Simulation summary

DFT (PBEsol) predicts that AuCuAg in P3m1 has a formation energy of 0.04 eV per atom.

DFT-LDA predicts that CaPt3Cu2 in P6/mmm has a formation energy of -0.47 eV per atom.

DFT (PBEsol) gives Re3S3SeTe2 in Cm (remark: doubtful: it includes the strain energy of another functional's geometry) a formation energy of -0.16 eV per atom.

DFT (PBEsol) gives NaCd2GaSe4 in Pmn21 a formation energy of -0.68 eV per atom.

HSE06 hybrid DFT gives LiBa2TiO6 in Fm-3m (remark: doubtful: it includes the strain energy of another functional's geometry) a formation energy of -2.09 eV per atom.

PET-OMAD-S (machine-learned potential) gives Ca2Rh in Fm-3m a formation energy of -0.19 eV per atom.

HSE06 hybrid DFT predicts that Au2AgIn in P4/mmm has a formation energy of -0.15 eV per atom.

r2SCAN+SOC predicts that TaTiMo10 in C2/m has a formation energy of -0.11 eV per atom.

DFT (PBEsol) gives CrRe3Fe2Al2 in Fmmm a formation energy of -0.02 eV per atom.

WC predicts that NbWSiC3 in P3m1 (remark: doubtful: it includes the strain energy of another functional's geometry) has a formation energy of 0.23 eV per atom.

MS-PBEl gives Cd2PbSTe2 in P3m1 a formation energy of -0.36 eV per atom.

r2SCAN meta-GGA gives CaYB4 in P6/mmm a formation energy of -0.42 eV per atom.

r2SCAN meta-GGA predicts that Y3RhGa3Si2 in P-62m has a formation energy of -0.86 eV per atom.

r2SCAN meta-GGA predicts that PtHgF6 in R-3 has a formation energy of -1.59 eV per atom.

DFT (PBEsol) predicts that tetragonal AgGaS2 has a formation energy of -0.53 eV per atom. As measured, it has a formation enthalpy of -302.8 kJ/mol (298 K, EMF).

rSCAN gives InGa5P5As in P3m1 (remark: doubtful: it includes the strain energy of another functional's geometry) a formation energy of -0.46 eV per atom.